Calculated properties

Compound, Symmetry, Theory, Result
La₃Ag₂Zn₂Si₄, Immm, r2SCAN meta-GGA, "Drude plasma frequency calculated with r2SCAN 3.11 eV; r2SCAN square-wire resistivity ρ (w = 8 nm, T = 300 K) 63.2 μΩ·cm; r2SCAN electron-phonon resistivity at 77 K in the Ziman approximation 9.43 μΩ·cm; Drude relaxation time at 300 K 8.94 fs; temperature coefficient of the phonon-limited resistivity at 300 K in r2SCAN 0.362 % per K; resistivity ratio of the least conductive to the most conductive direction at the r2SCAN level 1.43"
ordered MgSe₀.₇₅S₀.₂₅, R3m, HSE06 hybrid DFT, theoretical direct band gap 3.65 eV
Ta₅Mn₃, P4/mmm, revTPSS, net spin moment 0.0 μB/atom
strontium vanadate fluorapatite (Sr₅V₃O₁₂F), -, HSE06 hybrid DFT, theoretical band gap 5.7 eV